Simulation summary

- SnZnSSe (R3m, No. 160), free-standing 2D crystal, layer count 1: rev-vdW-DF2 (remark: doubtful) CBM depth below vacuum 4.10 eV
- NaCuF3 (Pnma), (100) surface, 11.1 Å film: HSE06 CBM depth below vacuum 4.23 eV
- Cd3Zn2S2Te3 (Imm2), (100) surface, 4.3 Å film: r2SCAN+rVV10 CBM depth below vacuum 3.66 eV
- YWN3 (Cmcm, No. 63), (001) surface, 6.0 Å thick: HSE06 CBM depth below vacuum 3.79 eV
- ordered Sn0.6Ge0.4Se2 (C2/m, No. 12), free-standing 2D crystal, 2L: rVV10 CBM depth below vacuum 5.86 eV
- Na4LiI5 (Immm), (001) surface, 11.2 Å film: PBEsol CBM depth below vacuum 2.41 eV
- CoTeMoO6, V_Mo⁰ center in a sheet, periodic cell with 36 atoms: HISS (remark: not the ground state; doubtful) CBM depth below vacuum 4.55 eV
- In3SeF7, Br substituting for F (site 1 of 3) in a sheet, 1 in 21: TASK (remark: doubtful) CBM depth below vacuum 3.13 eV